Simulation summary

Calculations on NaH₂OCl (Cmcm) with PBE yield a computed electronic band gap of 5.19 eV.
With PBEsol, we obtain for HgGaSn₂O₆ (R3) (+1% biaxial strain in the (0001) plane) a unit-cell edge length a of 5.572 Å, a cell parameter along the c axis of 13.97 Å, a volumetric mass density of 8.005 g cm⁻³, a mean NN distance of 2.085 Å, a minimum first-shell distance around O of 2.001 Å and a distance from oxygen to the furthest atom in its first coordination sphere of 2.265 Å.
With PBE, we obtain for CdCrGe (Pnma) a net spin moment of 1.05 Bohr magnetons per atom.
Calculations on cristobalite-type boron orthophosphate with HSE06@PBE yield a computed electronic band gap of 9.57 eV.
Calculations on Y3AlN4 (R-3m) with PBE (remark: without LO-TO splitting) yield a highest-frequency Γ mode without LO–TO splitting of 603 cm-1.
With GFN1-xTB (tight binding), we obtain for SiGe (Amm2) (+1.2% biaxial strain in the (100) plane) a volume per atom of 23.5 A^3/atom.
With PBEsol, we obtain for Ti2CN (R-3m) (at 10 GPa) a DOS within ~0.2 eV of EF of 0.310 states/eV per atom and an average band velocity magnitude at EF of 6.326 10⁵ m/s.
Calculations on ZnPbSe₂ (P4mm) (on the lattice of ZnPbS2) with PBE yield a DOS within ~0.2 eV of EF of 0.231 states/eV per atom and an average band velocity magnitude at EF of 5.878 10⁵ m/s.